- Na5Ca4(AsO4)4F (I-4, tetragonal): r2SCAN meta-GGA density 3.59 g/cm^3, ΔE vs. competing phases 21 meV/atom, cohesive energy 4.71 eV atom⁻¹
- Ir2WO6 (P42/mnm, tetragonal): r2SCAN+U density 11.17 g/cm^3, ΔE vs. competing phases 134 meV/atom
- TiNb3 (Immm, orthorhombic): r2SCAN meta-GGA density 7.63 g/cm^3, cohesive energy 5.97 eV atom⁻¹, density of states at the Fermi level 1.515 per eV per atom
- Cs3CuGeTe4 (P212121, orthorhombic): r2SCAN meta-GGA density 4.66 g/cm^3, ΔE vs. competing phases 44 meV/atom, cohesive energy 2.87 eV atom⁻¹
- half-Heusler TaIrSn: r2SCAN+rVV10 density 13.87 g/cm^3, ΔE vs. competing phases -167 meV/atom, cohesive energy 7.08 eV atom⁻¹
- K2AgAu2 (Cmce): r2SCAN+rVV10 density 7.15 g/cm^3, ΔE vs. competing phases 15 meV/atom, cohesive energy 2.73 eV atom⁻¹, density of states at the Fermi level 0.28 per eV per atom
- gallium monoxide (P63/mmc, hexagonal): r2SCAN meta-GGA density 5.47 g/cm^3, ΔE vs. competing phases 163 meV/atom, cohesive energy 4.45 eV atom⁻¹
- NaCaTa2O4F (P-6c2): r2SCAN meta-GGA density 7.63 g/cm^3, ΔE vs. competing phases 100 meV/atom, cohesive energy 6.33 eV atom⁻¹
- Ag2ZnSiTe4 (I-42m, tetragonal): revTPSS density 5.74 g/cm^3
- CuCdBS3 (Cc, monoclinic): r2SCAN+rVV10 density 4.49 g/cm^3, ΔE vs. competing phases 71 meV/atom, cohesive energy 3.98 eV atom⁻¹
- BeGaAsTe (R3m, rhombohedral): r2SCAN+rVV10 density 5.19 g/cm^3, ΔE vs. competing phases 14 meV/atom, cohesive energy 3.56 eV atom⁻¹
- LiAgCl2 (Fd-3m, cubic): r2SCAN+rVV10 density 4.09 g/cm^3, ΔE vs. competing phases 24 meV/atom, cohesive energy 3.23 eV atom⁻¹
- Ti8O5N3F8 (P4/mmm, tetragonal): r2SCAN meta-GGA density 4.25 g/cm^3, ΔE vs. competing phases 60 meV/atom, cohesive energy 6.11 eV atom⁻¹, density of states at the Fermi level 0.26 per eV per atom
- FeCoBe6 (Fm-3m): r2SCAN meta-GGA density 4.10 g/cm^3, cohesive energy 4.19 eV atom⁻¹, density of states at the Fermi level 0.296 per eV per atom
- Ni3GeO6 (R3): r2SCAN+U density 6.11 g/cm^3, ΔE vs. competing phases 52 meV/atom
- K7LiTe (P-6m2, hexagonal): r2SCAN meta-GGA density 1.22 g/cm^3, cohesive energy 1.48 eV atom⁻¹
- LiMgAlF6 (P321, trigonal): r2SCAN meta-GGA density 3.19 g/cm^3, ΔE vs. competing phases -12 meV/atom, cohesive energy 5.08 eV atom⁻¹
- NbMo4Ge10 (I4/mmm): r2SCAN meta-GGA density 8.71 g/cm^3, ΔE vs. competing phases 55 meV/atom, cohesive energy 4.63 eV atom⁻¹, density of states at the Fermi level 0.19 per eV per atom
- Ag4HgP12 (P21/c, monoclinic): r2SCAN meta-GGA density 4.88 g/cm^3, ΔE vs. competing phases 33 meV/atom, cohesive energy 3.11 eV atom⁻¹
- YSbTe4 (P4mm): optB86b-vdW density 6.36 g/cm^3, ΔE vs. competing phases 44 meV/atom, density of states at the Fermi level 0.25 per eV per atom
- NiCuSi4 (P4/mmm, tetragonal): r2SCAN meta-GGA density 4.68 g/cm^3, ΔE vs. competing phases 162 meV/atom, cohesive energy 4.57 eV atom⁻¹, density of states at the Fermi level 0.33 per eV per atom
- GaHf4Ge3Te4 (P-42m, tetragonal): r2SCAN meta-GGA density 8.85 g/cm^3, ΔE vs. competing phases 17 meV/atom, cohesive energy 4.82 eV atom⁻¹, density of states at the Fermi level 0.27 per eV per atom
- AcMg2Si2 (P4/mmm, tetragonal): DFT (PBEsol) density 4.94 g/cm^3, ΔE vs. competing phases -19 meV/atom, density of states at the Fermi level 0.31 per eV per atom
- CaBeAsP (P21/m, monoclinic): r2SCAN meta-GGA density 3.48 g/cm^3, ΔE vs. competing phases 60 meV/atom, cohesive energy 3.84 eV atom⁻¹